titanium-doped o-Hf₀.₇₅Zr₀.₂₅O₂ (Pbcn), dopant content 3.12% of cation sites, unstressed, disorder represented by a single Hf₂₃Zr₈TiO₆₄ quasirandom cell by r²SCAN+rVV10 (remark: not checked against measurements) -> energy relative to the polar Pca21 phase 66.4 meV per formula unit
a-In–Ga–Zn–O with cation ratio In:Ga:Zn = 3:2:1, Ga atom (bonded to 4 O; 2.61 Å from the defect) at interstitial H (charge -1; as a hydroxyl; nearest metals In at 2.5 Å, In at 2.6 Å, Ga at 2.6 Å, In at 2.6 Å and In at 2.8 Å) by r²SCAN (remark: such values missed their lab check; a learned potential made the glass; it may ionize in a larger cell; metals trap two of the electrons, and in HSE06 such forms are almost never as stable as charge +1) -> quadrupole coupling C_Q of ⁷¹Ga 17.6 MHz, field-gradient asymmetry η 0.58
CW (P6̄m2), WC-type, uniaxial strain perpendicular to (101̄0), lateral lattice parameters fixed by GGA-PBEsol (remark: not checked against measurements) -> ideal strength in uniaxial strain (first peak of the true stress) 76.7 GPa, engineering tensile strain at the peak stress 21 %
gaseous W(NH2)2Br3 by ωB97X-D3(BJ) -> dipole moment 1.71 D
the reaction Al(CH3)2Cl2* → Al(CH3)Cl2* + CH3* on Al/Cu-terminated η2-CuAl(001) (axes b < c < a) by rev-vdW-DF2 (remark: this method puts whole depositions too far uphill) -> reaction energy (each species adsorbed separately) -0.54 eV
the gas-phase reaction CrCp2 + H2O → CrCp(OH) + CpH by transition-state theory on CCSD(T)//PBE0-D3(BJ) (remark: not checked against measurements; a ground state's spin is unsure; the program warned about an electronic state; the products need a change of spin; the barrier from the reactants' complex may be much higher) -> log10 of the rate per molecule in s⁻¹ under 100 Pa of the co-reactant (200 °C) -14.0, log10 of the rate per molecule in s⁻¹ under 100 Pa of the co-reactant (300 °C) -11.1, log10 of the rate per molecule in s⁻¹ under 100 Pa of the co-reactant (400 °C) -9.0
amorphous Ga-Zn oxide (Ga:Zn = 2:1), H atom (neighbours Ga at 1.61 Å (which has 4 O), Zn at 2.11 Å (4 O); nearest O at 2.38 and 2.47 Å) at interstitial H (charge -1; as H on metal; nearest metals Ga at 1.6 Å, Zn at 2.1 Å, Ga at 2.3 Å, Ga at 2.9 Å and Ga at 3.1 Å) by LAK on r²SCAN geometries (remark: such values missed their lab check, which had only other elements; a learned potential made the glass; usually not the lowest form at this charge; includes a lasting rearrangement of the glass) -> quadrupole coupling C_Q of ²H 0.067 MHz, field-gradient asymmetry η 0.26
a-InGaO (In:Ga = 1:2), Ga atom (bonded to 4 O; 3.40 Å from the defect) at an O vacancy holding two H (charge 0; as two H on metals; the missing O was bonded to 2 In and 1 Ga; nearest metals Ga at 1.9 Å, Ga at 2.7 Å, In at 2.9 Å, Ga at 3.2 Å and In at 3.3 Å) by LAK on r²SCAN geometries (remark: such values missed their lab check; a learned potential made the glass) -> quadrupole coupling C_Q of ⁷¹Ga 25.1 MHz
H interstitial in 1:1:1 (In:Ga:Mg) amorphous In-Ga-Mg oxide by HISS + transition-state theory with r²SCAN prefactors (remark: a learned potential made the glass; the activation energy is too high, to judge by measurements on In-Ga-Zn oxides) -> standard deviation over samples of the activation energy of the defect's diffusivity (charge +1, 100 to 400 °C) 0.35 eV
corundum (Al₂O₃), interstitial Pt atom (Ptᵢ), net spin moment: 1 μB for charge +1, 0 μB for charge 0 by HISS (remark: such values missed their lab check) -> vertical emission energy if radiative (electron capture at charge +1) 2.58 eV, vertical photoionization energy (electron release from charge 0) 6.79 eV, vertical emission energy if radiative (hole capture at charge 0) 2.65 eV, vertical photoionization energy (hole release from charge +1) 6.87 eV
RuTi (Pm-3m), interstitial C, most stable site, C next to 2 Ru and 4 Ti by r²SCAN -> shortest C-Ru distance 1.91 Å, shortest C-Ti distance 2.12 Å, distance of C from the nearest ideal Ru site 1.53 Å
hydroxylated bixbyite In2O3(111), with 3.4 bridging OH per nm², reaction O-H* + Hf(NEtMe)4 → O-Hf(NEtMe)3* + HNEtMe (first ligand exchange), 1.78 nm² cell by rev-vdW-DF2//r²SCAN+rVV10 (remark: r2SCAN+rVV10 missed its lab check on barriers; a barrierless path may exist; the path ends above the lowest product, and the step's own rise may be far lower) -> overall barrier (largest rise from any state to a later one, desorption included) 1.03 eV
β-N₄Si₃ (P6₃/m), Ge atom occupying a Si lattice site (Ge(Si)) by DD-RSH-CAM (remark: a charge may not be stable; the carriers may be the host's own) -> lowest stable charge -4 e
Pbcn HfO₂ (101) slab in vacuum (8 cation layers), Miller indices referred to a 4.9 × 5.7 × 5.2 Å cell, 2 H₂O adsorbed per 41 Å² surface cell on each side by r²SCAN+rVV10 (remark: not checked against measurements) -> mean bond length of OH bound to 3 cations (at the surface) 2.29 Å, mean Bader charge of OH bound to 3 cations (at the surface) -0.69 e, mean bond length of O bound to 2 cations (at the surface) 2.03 Å, mean Bader charge of O bound to 2 cations (at the surface) -1.31 e
layered hexagonal (held flat) AlN with Ca on 16.7% of the cation sites and Zr on 16.7% of the cation sites, clamped to the wurtzite phase's (0001) plane at +1% biaxial strain, one quasi-random Al32Ca8Zr8N48 cell by GGA-PBEsol (remark: the same calculation in HSE06 missed its lab check) -> theoretical band gap (counting any defect levels) 0.6 eV
c-Si, Ga–Se defect pair (Ga(Si)–Se(Si)), charge 0, spin 1/2, about C3v symmetry, nucleus: Si with 4 Si at 2.36 Å, 4.49 Å from the atom with the most spin, mean of 3 alike by HSE06 (remark: probably depends on the cell's size; the isotropic part lacks core polarization) -> isotropic ²⁹Si hyperfine coupling a -10.2 MHz, axial ²⁹Si hyperfine coupling b (A∥ = a + 2b) 0.07 MHz
thermal atomic layer deposition of iridium on Ir(111) with Ir(MeCp)(cod) as precursor and N₂H₄ as co-reactant, doses: 10 Pa for 2 s then 100 Pa for 10 s, with 5 s purges, cod: 1,5-cyclooctadiene by a mean-field microkinetic model on optB88-vdW//rev-vdW-DF2 (worse than guessing on published processes) (remark: this model missed its lab check; the model has no sink for the precursor's carbon, so any that stays limits growth; no growth of Ir, with solid C favoured; that may be false, as this functional puts deposition too far uphill; not yet steady) -> net Ir growth per cycle (300 °C) 0.028 atoms/nm²
O_i in low-density a-InGaZnO₄ (ρ = 5.53 g/cm³), at a site where it rests at charge 0 as a peroxide ion, with O bonded to Zn at 2.00 Å, In at 2.16 Å, and O bonded to Zn at 2.06 Å, Zn at 2.11 Å, In at 2.28 Å by HISS (remark: a learned potential made the glass; not checked against measurements, and a related check on crystals missed; a single hole may be bound too weakly; one site in one model) -> transition level below conduction band (0/-1) 0.74 eV, transition level above valence band (0/-1) 2.70 eV
reaction of Sn(OH)₃-OIn(OH)₂(H₂O) with HF in water breaking the Sn-O bond (cluster model of an In, Ga, Zn or Sn oxide such as IGZO or ITO), explicit solvation by 3 further H2O, 1 mol dm⁻³ etchant, mechanism in which the metal first coordinates the new ligand by LC-ωPBE-D3(BJ)/SMD//B3LYP-D4 (remark: this method missed its lab check; the metal has fewer neighbors than in many solids, so may react far more easily than its film; the metal may hold too few waters; ωB97M-V's barriers on metals are below measured ones; forms with a further bridge, which can be much lower, were left out) -> Gibbs energy barrier at 25 °C (largest rise from the reactants or any minimum reached first) 53.4 kJ/mol, log10 of the Eyring rate per bond in s⁻¹ (25 °C, 1 mol/L of etchant) 3.4
a-GaZnO (Ga:Zn = 1:1), random atom, pristine by HSE06 ΔSCF on r²SCAN geometries (remark: not checked against measurements; a learned potential made the glass) -> core-level O 1s binding-energy shift (relative to its element's mean in the defect-free film, mean over 64 sites) -0.07 eV, core-level O 1s binding-energy shift (relative to its element's mean in the defect-free film, lowest of 64 sites) -1.07 eV, core-level O 1s binding-energy shift (relative to its element's mean in the defect-free film, highest of 64 sites) 0.51 eV, scatter (1σ) of the core-level O 1s binding-energy shift (over 64 sites) 0.36 eV, core-level O 1s binding-energy shift (relative to its element's mean in the defect-free film, mean over the 27 sites where it's bonded to 2 Ga and 1 Zn) -0.03 eV, core-level O 1s binding-energy shift (relative to its element's mean in the defect-free film, mean over the 5 sites where it's bonded to 2 Ga and 2 Zn) -0.09 eV
Ir diffusion along the coincidence interface of Rh(111) with Al-terminated α-Al2O3(0001), matched at 3:1 surface cells, rotated by 30°, Al2O3 strained by -2.2% and -2.2% by r²SCAN (remark: this method missed its lab check; an idealized interface; the cell's two interfaces act on each other across the thin layer) -> activation energy including any defect formation (along [-101]) 2.94 eV, activation energy including any defect formation (along [1-21]) 2.94 eV, activation energy in the easiest direction minus the bulk's -1.13 eV, activation energy in the easiest direction minus the bulk's, plus the segregation energy -1.18 eV
a-In–Ga–Zn–O with cation ratio In:Ga:Zn = 1:3:2, O atom (bonded to 2 Ga and 1 Zn; to 2 Ga and 2 Zn without the defect; 2.25 Å from the defect) at an O vacancy holding one H (charge -1; as H on metal; the missing O was bonded to 2 Ga and 2 Zn; nearest metals Ga at 1.8 Å, Zn at 2.2 Å, Ga at 2.4 Å, Zn at 3.3 Å and Ga at 3.6 Å) by r²SCAN (remark: such values missed their lab check; a learned potential made the glass; metals trap two of the electrons, and in HSE06 such forms are almost never as stable as charge +1) -> quadrupole coupling C_Q of ¹⁷O 5.78 MHz, field-gradient asymmetry η 0.49
hydroxylated monoclinic ZrO2(-111), with 4.5 bridging OH per nm², reaction O-AlEt2* + H2O → O-AlEt(OH)* + C2H6 (co-reactant's ligand exchange; following O-H* + AlEt3 → O-AlEt2* + C2H6; the grafted Al is bonded to two O of the surface), 1.33 nm² cell by HSE06-D3(BJ)//r²SCAN+rVV10 (remark: not checked against measurements; other bonds change too) -> reaction energy (from the separated reactants to the separated products) -1.91 eV, reaction energy (from the separated reactants to the adsorbed products, before desorption) -2.27 eV, desorption energy of the gaseous product 0.36 eV
AlN(101̄0) whose top Al and N atoms carry one OH and one H respectively, after Br has displaced 1.1 OH per nm², reaction OH(surface) + HBr(g) → Br(surface) + H2O(g), surface unit cell of 0.93 nm² by RPBE//r²SCAN+rVV10 (remark: not checked against measurements; the starting surface has a lower form) -> mean reaction energy (from zero up to this coverage) -0.06 eV
clean (100) surface of MgO, N atom (bonded to 2 C and Zr, and to Mg of the surface; N-C 1.46 Å, N-Zr 2.09 Å, N-surface Mg 2.45 Å) of intact adsorbed Zr(NMe2)4, coverage 0.71 × 10¹⁴ cm⁻² by r²SCAN ΔSCF on r²SCAN+rVV10 geometries (remark: not checked against measurements) -> core-level N 1s binding-energy shift (relative to N bonded to 2 C and Zr in gaseous Zr(NMe2)4) -0.14 eV, initial-state part of the N 1s shift (relative to N bonded to 2 C and Zr in gaseous Zr(NMe2)4) 0.71 eV, final-state (screening) part of the N 1s shift (relative to N bonded to 2 C and Zr in gaseous Zr(NMe2)4) -0.85 eV
a-InZnO (In:Zn = 1:5), O atom (bonded to 1 In and 3 Zn; 2.74 Å from the defect) at interstitial H (charge -1; as a hydroxyl; nearest metals Zn at 2.3 Å, Zn at 2.3 Å, Zn at 2.5 Å, Zn at 2.5 Å and In at 2.6 Å) by r²SCAN (remark: not checked against measurements; a learned potential made the glass; it may ionize in a larger cell; metals trap two of the electrons, and in HSE06 such forms are almost never as stable as charge +1; without the cell's charged background, about 0.2 eV higher per unit of positive charge; with the core hole its sign may differ) -> initial-state O 1s binding-energy shift (relative to its element's mean in the defect-free film) -0.09 eV, initial-state O 1s binding-energy shift (relative to the same atom without the defect) -0.15 eV
Si(OEt)4 adsorbed on bare GaN(10-10), molecular adsorbate, areal density 0.55 nm⁻² by ωB97M-V//r²SCAN+rVV10 (remark: not checked against measurements; partly dissociated, with a bond stretched by over 18%) -> adsorption energy (negative if bound) -3.84 eV
extra N atom at an interstitial site near the SiO₂/Si₃N₄ interface, 1.2 Å from interface 1 in a-SiO₂, bonded to 1 N for q = +3 and to 3 Si for q = -3 by HSE06 (remark: one site in one model; the defect moves or rebonds away from this site) -> net spin moment (charge state -2) 1 μB, length of the N atom's shortest bond, to Si (charge state -2) 1.661 Å, intrinsic atomic orbital (IAO) charge of the N atom (charge state -2) -1.17 e, largest Hirshfeld spin of one atom, on N (charge state -2) 0.68 μB
a-In–Ga–Zn–O with cation ratio In:Ga:Zn = 4:1:1, O atom (neighbours In at 2.13 Å (which has 6 O), In at 2.27 Å (6 O), In at 2.28 Å (6 O), In at 2.35 Å (6 O)), non-defective cell, melt-quench realization 5, spectrum broadened by 1 eV, photon energies calibrated using the experimental ZnO peak by r²SCAN with a full core hole (remark: not checked against measurements; a learned potential made the glass) -> peak cross-section of the O K-edge absorption (1st of 2 peaks) 1.22 Mb, peak cross-section of the O K-edge absorption (2nd of 2 peaks) 0.65 Mb
CH3CH2CH adsorbed on Al-terminated D023-ZrAl3(110) by rev-vdW-DF2 -> net Bader charge on the adsorbate -1.39 e, work function change on adsorption (one adsorbate per 1.47 nm²) 0.05 eV, highest harmonic wavenumber of the adsorbate 2993 cm-1
C-type O₃Y₂, Zn atom occupying an Y lattice site (Zn(Y)), charge +1, spin 1, on the Y site with 6 O at a mean 2.28 Å, about C2 symmetry, nucleus: O with 3 Y at 2.26 to 2.36 Å, with the most spin, mean of 2 alike by HSE06 (remark: a lower, rearranged state exists) -> principal ¹⁷O hyperfine value (smallest in size) 39.9 MHz, principal ¹⁷O hyperfine value (middle in size) 40.6 MHz, principal ¹⁷O hyperfine value (largest in size) -143 MHz, core-polarization part of the isotropic ¹⁷O hyperfine coupling 52.0 MHz
the reaction Mo(CH2CHCH2)Cp(CO)2* + O* → MoCp(CO)2* + CH2CH(CH2)O* on Mo(110) precovered with 4.6 O per nm², 1.75 nm² cell by r²SCAN+rVV10//rev-vdW-DF2 (remark: the same calculation in rev-vdW-DF2 missed its lab check on clean surfaces' barriers; only an estimate, as no saddle converged) -> activation barrier from the separately adsorbed reactants 2.05 eV